Calculated properties

- ordered Ba0.75Sr0.25O (Pm-3m, No. 221): HSE magnetic moment per atom 0.0 μB per atom
- YSc3S6 (R-3, No. 148): r²SCAN+rVV10 magnetic moment per atom 0.0 μB per atom
- Sc4NiAu3 (P4/mmm, No. 123): r²SCAN magnetic moment per atom 0.0 μB per atom
- PbCu2O2 (C2/c, No. 15): r²SCAN+U+rVV10 magnetic moment per atom 0.0 μB per atom
- AlGeO3 (C2/m, No. 12): r²SCAN magnetic moment per atom 0.0 μB per atom
- BN (F-43m, No. 216): HSE magnetic moment per atom 0.0 μB per atom
- VMoB2 (Amm2, No. 38): r²SCAN magnetic moment per atom 0.0 μB per atom
- LaAgF4 (P4/mmm): r²SCAN magnetic moment per atom 0.0 μB per atom
- OsPS (P2_1/c, No. 14): r²SCAN magnetic moment per atom 0.0 μB per atom
- La3Bi2Te (Immm): r²SCAN magnetic moment per atom 0.0 μB per atom
- Mg3Zr5 (Pmm2, No. 25): r²SCAN magnetic moment per atom 0.0 μB per atom
- Sc3Se2S2 (C2/m, No. 12): r²SCAN magnetic moment per atom 0.0 μB per atom
- ZrNi4Ge2 (P4_2/mnm, No. 136): r²SCAN magnetic moment per atom 0.0 μB per atom
- α-MoSi2: r²SCAN+rVV10 magnetic moment per atom 0.0 μB per atom
- AcAsO (Cmcm, No. 63): r²SCAN magnetic moment per atom 0.0 μB per atom
- Fe5Ga2Si (I4/mmm, No. 139): r²SCAN magnetic moment per atom 0.0 μB per atom
- AgCd2AlTe4 (I-4): r²SCAN magnetic moment per atom 0.0 μB per atom
- RhAuBi4 (P2_1/c, No. 14): r²SCAN+rVV10 magnetic moment per atom 0.0 μB per atom
- WPd2 (Immm, No. 71): GGA-PBEsol magnetic moment per atom 0.0 μB per atom
- ordered Ta2Se0.5S0.5 (P4mm, No. 99): r²SCAN+rVV10 magnetic moment per atom 0.0 μB per atom
- Zn2TeS (R3m): HSE06+D3 magnetic moment per atom 0.0 μB per atom
- MgTi4N5 (I4/m): r²SCAN magnetic moment per atom 0.0 μB per atom
- Hg2CdS3 (Cc, No. 9): r²SCAN+rVV10 magnetic moment per atom 0.0 μB per atom
- Pd2BiPo (P-6m2, No. 187): r²SCAN magnetic moment per atom 0.0 μB per atom